rock salt Ga0.75Sc0.25N with Lu on 2.08% of the cation sites, stress-free, one quasi-random Ga35Sc12LuN48 cell; GGA-PBEsol (remark: not checked against measurements); unit-cell parameter a: 4.305 Å
Ga- and Nb-codoped o-ZrO$_2$ (Pca2₁), Ga at 3.12% and Nb at 3.12% of the cation sublattice, fully relaxed Zr$_{30}$GaNbO$_{64}$ supercell, one special quasi-random structure; LDA (remark: not checked against measurements); unit-cell parameter a: 5.211 Å; cell parameter b: 5.004 Å; c: 5.022 Å
Hf$_{0.5}$Zr$_{0.5}$O$_2$ (polar orthorhombic Pca2₁) doped with Sc on 6.25% of the cation sublattice and charge-balanced by vacancies on 1.56% of O sites, (111) film, biaxial strain ε = 0%, one quasi-random cation arrangement in a Hf$_{15}$Zr$_{15}$Sc$_2$O$_{63}$ cell; LDA (remark: not checked against measurements); unit-cell parameter a: 5.183 Å; cell parameter b: 4.993 Å; c: 5.033 Å
(Y, Cl) co-doped rutile TiO$_2$ with 2 Y replacing Ti and 2 Cl replacing O in 8 formula units, lowest arrangement found, stress-free, space group Imma, the ideal rutile cell's axes a ≤ b; r2SCAN+rVV10 (remark: not checked against measurements); cell parameter a: 4.858 Å; unit-cell edge length b: 4.858 Å; lattice constant c: 3.177 Å; volume per f.u.: 37.17 Å³; maximum absolute deviation of the lattice angles α, β, γ from 90°: 7.5 deg